First-principles data

Formula  Symmetry  Method  n-type DOS effective mass [m_0]  300 K effective density of conduction-band states NC [per cm³]  Energy separation to the next conduction band of the same spin [eV]  Hole effective mass [m_0]  mdh* [m_0]  Valence-band effective DOS at 300 K [per cm³]
Fr2CuF8  I4/mmm  r2SCAN  20  2.3e+21  0.53  22  22  2.6e+21